Simulation summary

LAK on r2SCAN geometries predicts that an O atom (bonded to 3 In and 1 Zn; 3.93 Å from the defect) at interstitial H (charge +1; as a hydroxyl; nearest metals In at 2.4 Å, In at 2.6 Å, In at 2.7 Å, Zn at 2.7 Å and In at 3.1 Å) in a-InGaZnO (In:Ga:Zn = 4:1:1) (remark: such values missed their lab check; a learned potential made the glass) has a nuclear quadrupole coupling constant C_Q of ¹⁷O of 2.37 MHz.
HSE06 on r2SCAN geometries gives an In atom (bonded to 5 O; 3.54 Å from the defect) at interstitial H (charge -1; as H on metal; nearest metals Ga at 1.6 Å, In at 2.7 Å, Ga at 2.7 Å, Ga at 2.9 Å and Zn at 2.9 Å) in low-density amorphous InGaZnO4 (5.24 g/cm³) (remark: such values missed their lab check, which had only other elements; a learned potential made the glass; usually not the lowest form at this charge; the sign means little, as η is near 1) an indium-115 quadrupolar coupling C_Q of -93 MHz.
DFT (r2SCAN) gives Pb interstitial in carbon-doped oxide (SiCOH) with CH3:Si = 2:3 (q = +1, mean over supercells) (remark: not checked against measurements; the glass is a bond-switching model) a barrier for 10 Å migration out of its deepest site of 0.85 eV.
r2SCAN-D4//ωB97X-D3(BJ) gives the gas-phase electron-impact dissociative ionization SiHFI2 + e⁻ → F⁺ + SiHI2 + 2e⁻ (remark: not checked against measurements) a thermochemical onset at 0 K of 23.66 eV.
r2SCAN with HSE06 band edges predicts that W on C's site in 3C-SiC (space group F-43m) (with the pure elements as reservoirs) (remark: not checked against measurements) has a midgap formation energy of 8.08 eV and a defect charge state q (E_F at midgap) of 2 e.
rev-vdW-DF2//r2SCAN+rVV10 predicts that the reaction Hacac → acac* + H* (by O-H scission; Hacac = acetylacetone (enol)) on OH-terminated disordered RuO2 layer on Ru(0001) at 3.8 OH/nm², modelling native ruthenium oxide (cell footprint 1.57 nm²) (remark: r2SCAN+rVV10 missed its lab check on barriers; a lower path may exist; its electronic state is in doubt; one patch of a glass that a learned potential made) has a ΔE‡ (from the adsorbed state) of 0.46 eV and a transition-state level, with the zero of energy at the separated reactants of -0.52 eV.
DFT (PBEsol) gives polar orthorhombic (Pca21) Hf0.5Zr0.5O2 with Ga on 12.5% of the cation sites and compensating vacancies on 3.12% of the O sites ((111) film at +2% biaxial strain, one quasi-random Hf14Zr14Ga4O62 cell, single domain, axis 1 the long one and 3 along the polarization as counted from fluorite) (remark: not checked against measurements; the polar phase is strongly distorted) a piezoelectric stress coefficient e33 of -1.54 C/m², a piezoelectric stress coefficient e31 of -1.75 C/m², a piezoelectric stress coefficient e32 of -1.69 C/m², a piezoelectric stress coefficient e15 of -0.21 C/m² and a piezoelectric stress coefficient e24 of 0.90 C/m².
LAK on r2SCAN geometries predicts that an O atom (bonded to 3 In and 1 Zn; 3.69 Å from the defect) at an O vacancy holding one H (charge -1; as H on metal; the missing O was bonded to 1 In and 2 Ga; nearest metals Ga at 1.9 Å, In at 2.0 Å, Ga at 2.7 Å, Zn at 3.1 Å and Zn at 3.3 Å) in a-InGaZnO (In:Ga:Zn = 2:1:1) (remark: such values missed their lab check; a learned potential made the glass; it may ionize in a larger cell; metals trap two of the electrons, and in HSE06 such forms are almost never as stable as charge +1) has a nuclear quadrupole coupling constant C_Q of ¹⁷O of 2.58 MHz.